First-principles data

compound & space group & system & method & remark & total magnetic moment per atom [μB/atom] & expt. \\
\hline
B2 MnNi & - & - & LDA & - & 2.13 & - \\
orthorhombic Na₂FeH₄ & Fmmm & spins 120° spiral & LDA & - & 0.00 & - \\
monoclinic MnTi₂Se₄ & C2/m & spins 120° spiral & WC & - & 0.00 & - \\
tetragonal Gd₂Au₂In & P4/mbm & - & r²SCAN & - & 2.98 & - \\
tetragonal FeNi₂Ag & P4/mmm & - & PBEsol & - & 0.91 & - \\
FeNb2Ga2 & P4/mbm & - & r²SCAN & - & 0.47 & - \\
Ru4Co5 & I4/mmm & - & GAM & - & 1.31 & - \\
monoclinic MnO₄ & P2/m & spins alternating (001) planes & TM & - & 0.00 & - \\
orthorhombic FeGaIn & Pmmm & on the lattice of FeGaAl & r²SCAN & - & 0.53 & - \\
trirutile copper(II) tantalate & - & - & HSE06 & - & 0.11 & - \\
rhombohedral Ta₄Co₇Ag & R-3m & -3% uniaxial strain along [1-100], other dimensions held & HSEsol & - & 1.31 & - \\
tetragonal Co₂PtCu & P4mm & on the lattice of Co2NiCu & PBEsol & - & 0.79 & - \\
cubic Pd₇Ni & Fm-3m & spins ferromagnetic & r²SCAN & doubtful & 0.42 & - \\
tetragonal Sr₂Co₂O₅ & P4/mmm & - & LDA & - & 0.41 & - \\
cubic Rb₃CrTe₄ & I-43m & - & PBEsol+SOC & - & 0.13 & - \\
trigonal Ag₃PrBi₂ & P-3m1 & - & PBEsol+SOC & - & 0.35 & - \\
monoclinic InCrO₂ & C2/m & -0.75% biaxial strain in the (010) plane & PBEsol & - & 0.00 & - \\
tetragonal MnIr₂Al₃ & P4/mmm & -3.6% biaxial strain in the (110) plane, other dimensions held & PBEsol & - & 0.24 & - \\
tetragonal LaMnGe & P4/nmm & +2% uniaxial strain along [001], other dimensions held & PBEsol & - & 0.62 & - \\
tetragonal BaMn₂Al₂ & I4/mmm & on the lattice of BaMn2Sn2 & HSE06 & - & 0.00 & - \\
orthorhombic RuFeCo₄ & Pmmm & - & r²SCAN & - & 1.74 & - \\
B19 TiAu & - & - & MS2 & - & 0.56 & - \\
cubic Mn₃Ge & Pm-3m & spins up-up-down & r²SCAN & - & 0.44 & Mn3Ge (D0_22, I4/mmm): saturation moment per atom = 0.23 μB (298 K, composition Mn3.4Ge) \\
Cr2OTeBr2 & Pmmn & at 1 GPa & PBEsol & - & 1.04 & - \\